NbNi4B2 in Cmmm by r2SCAN -> reflectance (450 nm) 55 %, reflectance (550 nm) 63 %, reflectance (633 nm) 64 %, reflectance (650 nm) 64 %
Ir2PdZn4 in I4/mmm by r2SCAN -> reflectance (450 nm) 46 %, reflectance (550 nm) 54 %, reflectance (633 nm) 56 %, reflectance (650 nm) 56 %